r2SCAN run on La-Y-Ag compound La2YAg5 (I4/mmm) finished: intensity reflection coefficient at 450 nm = 46 %, intensity reflection coefficient at 550 nm = 55 %, intensity reflection coefficient at 633 nm = 61 %, intensity reflection coefficient at 650 nm = 61 %
r2SCAN run on Sr-Ca-Pt compound SrCaPt2 (P-6m2) finished: intensity reflection coefficient at 450 nm = 35 %, intensity reflection coefficient at 550 nm = 27 %, intensity reflection coefficient at 633 nm = 37 %, intensity reflection coefficient at 650 nm = 40 %
r2SCAN run on Sn2AgGeSe4 (P2/m) finished: intensity reflection coefficient at 450 nm = 52 %, intensity reflection coefficient at 550 nm = 56 %, intensity reflection coefficient at 633 nm = 55 %, intensity reflection coefficient at 650 nm = 55 %
r2SCAN run on Zr-Ni-Al compound Zr2Ni3Al5 (Cmc21) finished: intensity reflection coefficient at 450 nm = 46 %, intensity reflection coefficient at 550 nm = 51 %, intensity reflection coefficient at 633 nm = 54 %, intensity reflection coefficient at 650 nm = 54 %